Calculated properties

According to r2SCAN ΔSCF on r2SCAN+rVV10 geometries, an O atom (in C5H14OSbSeSi; bonded to C and Sb; accepting an H bond from O) of the adsorbed product of the step O-Sb(OEt)2* + Se(SiMe3)2 → O-Sb(OEt)(Se(SiMe3))* + SiMe3(OEt) (earlier: Sb(OEt)3 binds at O-H and loses OEt as EtOH) on α-cristobalite SiO2(101) with 4.9 Q³ silanols/nm² (coverage 0.61 per nm²) (remark: not checked against measurements; the product may have lower forms) has an initial-state part of the O 1s shift (relative to O bonded to C and Sb in gaseous Sb(OEt)3) of 0.98 eV.
At the rev-vdW-DF2//r2SCAN+rVV10 level, the reaction O(surface) + 1/2 S2(g) → S(surface) + 1/2 O2(g) on initially bare surface of amorphous Al2O3 with sulfur replacing 5.4 oxygen atoms per square nanometer (1.11 nm² cell) (remark: not checked against measurements; a rebuilt layer, which a real surface needn't reach; one patch of a glass that a learned potential made) shows an integral reaction energy at this coverage, averaged from zero coverage of 2.18 eV.
According to r2SCAN ΔSCF on r2SCAN+rVV10 geometries, an O atom (in C2H3O2, which has no bond to the surface; bonded to C; accepting 2 H bonds from N; one of 2 alike) of reacted acetic acid (split into C2H3O2 (with no bond to the surface) and H (on N)) on GaN(0001), with NH2 on three in four of the top Ga atoms and NH3 on the rest (coverage 0.95 per nm²) (remark: its lab check passed, but had no case like this; the slab has an unscreened polarization field; the slab's own field lowers the top's lines by roughly 0.2 eV against the substrate's; other products may be lower) has an O 1s BE (vs. E_vac of the adsorbate-free surface, one-point calibration to experiment) of 534.74 eV.
At the DFT (r2SCAN) level, vacancy-mediated migration of palladium in tantalum(III) nitride (space group P-62m) (on Ta's site, paired with a vacancy of Ta) shows a Bader atomic charge of palladium in the transition-state configuration of -0.12 e, a Pd magnetic moment at the saddle point of 0.01 Bohr magnetons, a transition-state relaxation volume of 6.9 Å^3 and a minimum Pd-N distance at the transition state of 2.00 Å.
At the r2SCAN ΔSCF on r2SCAN+rVV10 geometries level, an N atom (bonded to H, C and N, and to W of the surface) of intact adsorbed benzotriazole on bare W(110) (coverage 0.88 per nm²) (remark: not checked against measurements) shows a core-level N 1s binding-energy shift (relative to N bonded to H, C and N in gaseous benzotriazole, after adding the adsorbate-free surface's work function) of -1.47 eV, an initial-state part of the N 1s shift (relative to N bonded to H, C and N in gaseous benzotriazole, after adding the adsorbate-free surface's work function) of 1.34 eV and a final-state (screening) part of the N 1s shift (relative to N bonded to H, C and N in gaseous benzotriazole, after adding the adsorbate-free surface's work function) of -2.81 eV.
According to DFT-PBEsol, Ni at the Ir(111)/TiN(111) coincidence interface with N-terminated TiN (one solute atom per 1.02 nm², matched at 16:13 surface cells, rotated by 13.9°, TiN strained by 0.8% and 0.8%) (remark: not checked against measurements; an idealized interface, with no sites tried inside the TiN) has an energy change on moving the solute from a substitutional site in bulk Ir to the most stable segregation site of -1.02 eV.
At the PBEsol ΔSCF on r2SCAN+rVV10 geometries level, a C atom (in C2F3O2; bonded to 2 O and C) of reacted CF3COOH (split into C2F3O2 (on Hf) and H (on O)) on pristine monoclinic HfO2(-111) (coverage 0.76 per nm²) (remark: not checked against measurements; other products may be lower; less sure, as electrons probably drifted into a level that the hole pulls down) shows a C 1s binding energy shift relative to C bonded to 2 O and C in gas-phase CF3COOH of -2.18 eV.
According to DFT (r2SCAN), an O atom (bonded to 1 In and 2 Ga; 3.89 Å from the defect) at interstitial H (charge +1; as a hydroxyl; nearest metals Ga at 2.4 Å, In at 2.6 Å, Ga at 2.7 Å, Ga at 2.9 Å and Ga at 3.0 Å) in amorphous In-Ga oxide (In:Ga = 1:5) (remark: such values missed their lab check; a learned potential made the glass) has a ¹⁷O quadrupole coupling constant (C_Q) of 5.81 MHz and a η (EFG) of 0.36.
According to harmonic transition-state theory on optB88-vdW//rev-vdW-DF2, the surface reaction Mo(PF3)6_ads → Mo(PF3)5_ads + PF3_ads on Mo(110) with an I precoverage of 3.4 × 10¹⁴ atoms/cm² (1.75 nm² cell) (remark: the same calculation in rev-vdW-DF2 missed its lab check on clean surfaces' barriers; a ligand is bound by another atom than usual; the barrier may be too high, as the path starts above the reactants' lowest state; only an estimate, as no saddle converged) has a log10 k_fwd (s⁻¹) at 200 °C of -5.2, a log10 k_fwd (s⁻¹) at 300 °C of -1.8 and a log10 k_fwd (s⁻¹) at 400 °C of 0.6.
At the DFT (r2SCAN) level, a N3≡Ga• dangling bond near the Si3N4/GaN(1-100) interface (0.6 Å into the GaN from interface 1) (remark: one site in one model; shallow levels aren't counted) shows a charge state stable throughout the band gap of GaN of 1 e.
At the DFT (r2SCAN) level, diffusion of the pair of substitutional Cl and a vacancy on N sites along the Σ3 (111)[1-10] symmetric tilt grain boundary in rock-salt TiN (remark: not checked against measurements) shows a segregation energy relative to the same defect in bulk TiN (negative = favourable) of -0.63 eV.
According to harmonic transition-state theory on rev-vdW-DF2, bond scission in HCOOH* to give HCO* and OH* on Rh(111) with a pre-existing PF3 adlayer of density 3.0 nm⁻² (1.01 nm² cell) (remark: this method missed its lab check on clean surfaces' barriers; the barrier may be too high, as the path starts above the reactants' lowest state; any barrier to entering the layer is left out) has a log10 of the reactive uptake coefficient at 300 °C, excluding site blocking by the layer of -2.6.
According to hybrid DFT (HSE06), Se-doped monoclinic ZrO2 (P21/c) with Se on 3.12% of anion sites (stress-free, Zr32O62Se2 cell) (remark: not checked against measurements) has a short lattice constant of the pseudocubic cell of 5.180 Å, a length of the middle pseudocubic axis of 5.276 Å and a long-axis lattice parameter of the pseudocubic cell of 5.282 Å.
According to hybrid DFT (HSE06), C replacing Si near the SiO2/4H-SiC interfaces on both polar faces (model 3) (6.4 Å into the 4H-SiC from interface 2, the C face, (000-1), of 4H-SiC against SiO2, at a site bonded to 4 C, Fermi level at the VBM of 4H-SiC, against graphite and Si) (remark: one site in one model; not checked against measurements) has a formation energy, charge state 0 of 3.97 eV.
At the hybrid DFT (HSE06) level, a NH-decorated O vacancy near the interface of orthorhombic Hf0.5Zr0.5O2(100) on an amorphous SiO2 layer (0.3 Å into the orthorhombic Hf0.5Zr0.5O2 from interface 1) (remark: one site in one model; this method missed its lab check) shows an ε(0/-1) − E_VBM (orthorhombic Hf0.5Zr0.5O2) of 5.41 eV.
According to r2SCAN+rVV10, the reaction Al-O + HCl → Al-Cl + H-O of one molecule with one Al-O bond in Al2SiO5 in the amorphous state (at one 1.92 Å bond picked for a low transition state, with the attacked Al bonded to 5 O, and the leaving O to 3 Al at angles of 124° and 127° to the bond, in the product) (remark: a learned potential made the glass) has an interatomic distance from the attacked Al center to the leaving-group O of 2.86 Å, an Al(attacked)–Cl(molecule) distance of 2.23 Å, a distance between the Cl of the molecule and the transferred H of 1.92 Å and a distance of the transferred hydrogen atom from the leaving oxygen atom of 1.00 Å.
According to HSE06 ΔSCF on r2SCAN+rVV10 geometries, a surface N atom (bonded to 2 H and Si, and to C of the adsorbate; donating 2 H bonds to N; 0.7 Å below the adsorbate-free surface's top heavy atom) beside intact adsorbed butanal on a-Si2N2O whose surface holds 1.7 NH2, 3.4 OH and 3.4 NH per nm² (coverage 0.85 per nm²) (remark: its lab check passed, but had no case like this; one small patch, and a learned potential made the glass; the surface is metastable, as it has a lower form) has a N 1s BE (vs. E_vac of the adsorbate-free surface, one-point calibration to experiment) of 404.85 eV and a XPS chemical shift of N 1s from the substrate component of 2.59 eV.
According to hybrid DFT (HSE06), Zr on Y's site next to a vacancy of O in cubic Y2O3 (space group Ia-3) (charge 0, spin 1/2, on the Y site with 6 O at a mean 2.28 Å, about C1 symmetry, nucleus: Y with 5 O at 2.23 to 2.32 Å, 4.3 Å from the atom with the most spin) (remark: the isotropic part lacks core polarization) has a ⁸⁹Y HFC principal value (smallest in magnitude) of -30.1 MHz, an yttrium-89 principal hyperfine coupling of intermediate magnitude of -33.0 MHz and a ⁸⁹Y principal hyperfine coupling constant (largest in magnitude) of -43.0 MHz.
According to DFT (r2SCAN), an O atom (bonded to 1 Ga and 2 Zn at 1.84 to 1.95 Å) in amorphous Ga-Zn oxide (Ga:Zn = 1:1) (defect-free, quenched sample 5) (remark: such values missed their lab check; a learned potential made the glass) has a ¹⁷O quadrupole coupling constant (C_Q) of 5.34 MHz and a η (EFG) of 0.81.
According to PBE0-D3(BJ)//ωB97X-D3(BJ), gaseous SbMe2(NiPr2) (name: (diisopropylamido)dimethylantimony) (remark: not checked against measurements; the ion is at best metastable) has an adiabatic ionization energy of 6.82 eV, an EA_ad of -0.56 eV and a negative-ion vertical detachment energy of 0.92 eV.
At the HSE06 on r2SCAN geometries level, an O atom (bonded to 2 In and 1 Ga; to 2 In and 2 Ga without the defect; 2.03 Å from the defect) at an O vacancy (charge 0; the missing O was bonded to 3 In and 1 Ga; nearest metals In at 2.0 Å, In at 2.1 Å, In at 2.1 Å, Ga at 2.3 Å and Ga at 4.0 Å) in amorphous indium gallium oxide with an atomic In:Ga ratio of 2:1 (remark: such values missed their lab check; a learned potential made the glass; it may ionize in a larger cell) shows a ¹⁷O quadrupole coupling constant (C_Q) of 5.57 MHz.
At the r2SCAN+rVV10 level, SiHMe3 adsorbed on bare rutile SnO2(110) (coverage 0.78 per nm², intact) (remark: not checked against measurements; depends on the slab's thickness; at best metastable, as a reacted form is lower in r2SCAN+rVV10) shows an Ead (negative values indicate attraction to the surface) of -1.32 eV.
According to r2SCAN on HSE06 geometries, Be on Al's site next to Ti on Al's site in wurtzite AlN (space group P63mc) (charge -1, spin 1/2, about Cs symmetry, nucleus: Al with 4 N at 1.87 to 1.92 Å, 3.26 Å from the atom with the most spin, mean of 2 alike) (remark: the isotropic part lacks core polarization) has a ²⁷Al isotropic hyperfine coupling constant of 12.8 MHz and an axial part b of the aluminum-27 hyperfine interaction (A∥ = A_iso + 2b) of 1.04 MHz.
At the LAK on r2SCAN geometries level, an H atom (neighbours Ga at 1.77 Å (which has 4 O), In at 1.91 Å (4 O); nearest O at 2.54 and 2.71 Å) at interstitial H (charge -1; as H on metal; nearest metals Ga at 1.8 Å, In at 1.9 Å, Ga at 3.1 Å, Ga at 3.3 Å and Ga at 3.3 Å) in In-Ga-Zn oxide (amorphous, 1:3:2 metal atomic ratio) (remark: such values missed their lab check, which had only other elements; a learned potential made the glass; usually not the lowest form at this charge; includes a lasting rearrangement of the glass) shows a C_Q(²H) of 0.074 MHz and a η (EFG) of 0.07.